Calculated properties

zircon-type ScVO4 (space group I41/amd) / r2SCAN / E_f -3.1 eV atom⁻¹
CaAl2Si2-type Mg₂BaAs₂ / HSE06 / E_f -1.1 eV atom⁻¹
scandium oxide (space group R3̄c, No. 167) / r2SCAN / E_f -3.8 eV atom⁻¹; vs lab value: Sc2O3 (C-type (bcc), Ia-3): formation enthalpy -1909 kJ/mol, or -3.957 eV/atom (298.15 K)
Co₂FeMn (space group P4/mmm, No. 123) / r2SCAN / E_f -0.2 eV atom⁻¹